Calculated properties

Crystal	Symmetry	Case	Method	Remark	Result
LuPd2Si2	I4/mmm	-	GGA-PBEsol	not checked against measurements	G/A (ballistic) across (001) 0.856 ×10¹⁵ S/m²; G/A (ballistic) across (100) 0.598 ×10¹⁵ S/m²; G/A (ballistic) across (110) 0.570 ×10¹⁵ S/m²; G/A (ballistic) across (101) 0.655 ×10¹⁵ S/m²; G/A (ballistic) across (111) 0.597 ×10¹⁵ S/m²; ballistic conductance per area, mean over all planes 0.697 ×10¹⁵ S/m²
Ba2Cu3P4	Ibam	relaxed using the r2SCAN functional, c the shortest axis and b the longest	r²SCAN	-	G/A (ballistic) across (001) 0.252 ×10¹⁵ S/m²; G/A (ballistic) across (100) 0.275 ×10¹⁵ S/m²; G/A (ballistic) across (010) 0.217 ×10¹⁵ S/m²; G/A (ballistic) across (110) 0.266 ×10¹⁵ S/m²; G/A (ballistic) across (101) 0.277 ×10¹⁵ S/m²; G/A (ballistic) across (011) 0.239 ×10¹⁵ S/m²